Simulation summary

Crystal	Symmetry	System	Method	Result	expt.
ordered Ta<sub>0.5</sub>Nb<sub>0.5</sub>S<sub>2</sub>	P6<sub>3</sub>/mmc, No. 194	-	LAK	density of states within about 0.4 eV of the Fermi level 0.521 states/eV per atom	-
AlSb (aluminium antimonide)	-	-	SevenNet-l3i5+D3(BJ) (machine-learned potential)	energy of formation -0.09 eV/atom	formation enthalpy = -50.2 kJ/mol
MoPt2-type VPt<sub>2</sub>	Immm, No. 71	(010) surface plane, 3.8 Å thick layer	DFT-PBE	surface energy 2.51 J/m2	-
ordered Sn<sub>1.5</sub>GeSi<sub>0.5</sub>N<sub>4</sub>	C2/m, No. 12	tin-site indium (6-fold site), sublattice concentration 1/6	HSE03	calculated widest gap near the Fermi level 1.145 eV; calculated gap between filled and empty levels 0.000 eV; net spin moment of the cell 1 μB; largest spin moment on one atom 0.153 μB	-
InI	Cmcm	(001) surface, 9.4 Å film	DFT-HSE06	ionization energy 5.45 eV	-
Co<sub>3</sub>Pd<sub>4</sub>	C2/m, No. 12	(100) surface plane, 10.5 Å thick layer	DFT (LDA)	net moment 1.00 μB/atom	-
ordered MgSn<sub>0.5</sub>Si<sub>0.5</sub>N<sub>2</sub>	I-4, No. 82	(100) surface plane, 4.7 Å thick layer	DFT-PBE	calculated band gap 0.70 eV	-
NbMoAl<sub>6</sub>	P4/mmm, No. 123	aluminum-site germanium (next to 8 Al and 4 Mo), sublattice concentration 1/24	PW91	density of states within about 0.4 eV of the Fermi level 0.385 states/eV per atom	-